First-principles data

| formula | space group | case | functional | work function Φ [eV] |
|---|---|---|---|---|
| tetragonal Ir₃Si | #140 | (101) facet | r²SCAN | 5.09 |
| TiSb2 | I4/mcm | (312) surface | r²SCAN | 4.54 |
| tetragonal ScHf₄TaGe₄ | #83 | (210) facet | r²SCAN | 3.84 |
| orthorhombic Ti₄BN₂ | #63 | (023) facet | r²SCAN | 3.61 |